Computed values

Compound & Case & Theory & Remark & 298 K reaction enthalpy [eV] \\
\hline
reaction 4/3 RuOF4(g) + 2/3 Si2H6(g) → Ru(s) + 1/3 RuO4(g) + 4/3 SiF4(g) + 2 H2(g) & - & CCSD(T) with measured sublimation enthalpies & - & -13.42 \\
reaction Rh(cod)Cp(g) + 1/4 CH3CH2OH(g) → Rh(s) + cod(g) + CpH(g) + 1/4 CH2CO(g) & cod: 1,5-cyclooctadiene & ωB97M(2) with measured sublimation enthalpies & the same calculation in ωB97M-V missed its lab check & 1.08 \\
the reaction MoO2(acac)2(g) + 2 O2(g) → Mo(s) + 10 CO(g) + 7 H2(g) & acac: acetylacetonate & ωB97M(2) with measured sublimation enthalpies & the same calculation in ωB97M-V missed its lab check & 1.88 \\